[HSE06 on r2SCAN geometries] InGaZnO4 (amorphous), In atom (neighbours O at 2.02, 2.07, 2.14, 2.18 and 2.28 Å; nearest metal Zn at 3.03 Å; 2.74 Å from the defect) at an O vacancy holding one H (charge 0; as H on metal; the missing O was bonded to 2 In and 1 Ga; nearest metals Ga at 2.1 Å, Ga at 2.3 Å, In at 2.5 Å, In at 2.7 Å and In at 3.4 Å) (remark: not checked against measurements; a learned potential made the glass; it may ionize in a larger cell; this method's Ga and In couplings were 30 to 70% too small in two measured radicals; the isotropic part lacks core polarization; this form is never the stable one in HSE06): a_iso(¹¹⁵In) = 205 MHz, principal hyperfine parameter Aii of ¹¹⁵In (smallest in magnitude) = 200 MHz, second-strongest principal hyperfine coupling to the indium-115 nucleus = 201 MHz, ¹¹⁵In A-tensor principal value (largest by absolute value) = 212 MHz